According to PBEsol + non-self-consistent spin-orbit coupling on rescaled r2SCAN geometries, hexagonal TaN (P-6m2, No. 187) (remark: not checked against measurements) has a bulk ballistic G/A along [11-20] (T = 300 K) of 0.0190 ×10¹⁵ S/m².